{"formula": "FeNi5(010) surface", "sg": "Cmmm", "case": "t_film = 5.2 Å", "xc": "HSEsol", "work function Φ [eV]": 4.2}
{"formula": "Hf2Zn2Ga", "sg": "Cmmm", "case": "(100) surface, 10.5 Å film", "xc": "optB88-vdW", "work function Φ [eV]": 4.6}
{"formula": "BaZnAl2(11-20) surface", "sg": "R-3m", "case": "t_film = 8.6 Å", "xc": "r2SCAN meta-GGA", "work function Φ [eV]": 3.3}
{"formula": "TaW2S3Se3", "sg": "Cm", "case": "two-dimensional (2D) nanosheet, 3L", "xc": "r2SCAN meta-GGA", "remark": "doubtful", "work function Φ [eV]": 5.3}